ordered Sn0.5Ge0.25Si0.25(0 1 0) (space group P2_1/m), 4.3 Å film, hydrogen-capped by DFT (LDA) -> ionization potential 5.07 eV
ZrPtSe4 (space group C2/m), sheet, 2 layers by DFT (LDA) -> ionization potential 5.47 eV
As2O3, neutral O vacancy defect (site 2 of 3) in a sheet, 20-atom cell by DFT (LDA) -> ionization potential 5.33 eV
Cd2ZnS2Te(0 1 0) (space group Cm), 4.1 Å film by HISS+SOC -> ionization potential 6.62 eV